crystal & symmetry & method & result \\
\hline
BaRuIrO6 & P312 & r²SCAN shifted to the HSE06 gap & real part of the refractive index at 589 nm with the electric field perpendicular to c 4.91; real part of the refractive index for E ∥ c at 589 nm 3.04 \\
monoclinic F8 Mg1 O2 V2 & C2/m, #12 & r²SCAN+rVV10 shifted to the HSE06 gap & refractive index for 589 nm light polarised parallel to the b-axis 1.57; index of refraction for a-polarized light (589 nm) 1.59; n(589 nm, E ⊥ ab) 1.78 \\
LaCuNb2O7Cl & Pbam & r²SCAN shifted to the HSE06 gap & index of refraction for a-polarized light (589 nm) 2.11; refractive index for 589 nm light polarised parallel to the b-axis 2.18; real part of the refractive index for E ∥ c at 589 nm 2.20 \\
C8H9F8N4NiP & C2/c & r²SCAN+rVV10 shifted to the HSE06 gap & refractive index at 589 nm in a direction 39° from the a axis 1.64; refractive index for 589 nm light polarised parallel to the b-axis 1.68; principal index of refraction at λ = 589 nm with vibration direction 29° from c 1.77 \\